Simulation summary

Formula & Theory & Minimum adatom–Al distance at the TS of the lowest-barrier hop [Å] & Perpendicular height at the transition state for the most favourable hop, referenced to the clean surface's highest atom [Å] & Bader charge at the saddle point of the lowest-barrier hop [e] & Absolute value of the Hirshfeld-projected spin moment on the adatom, easiest-hop TS [μ_B] \\
\hline
a single Cu adatom on Al(110) & r2SCAN+rVV10 & 2.35 & 0.80 & -1.48 & 0.00 \\